Nb4Ru (I4/m) | r2SCAN+SOC | calculated VBM–CBM gap 0.00 eV
ordered CoAlSi0.5Ge0.5 (Imma) | HSE | calculated VBM–CBM gap 0.00 eV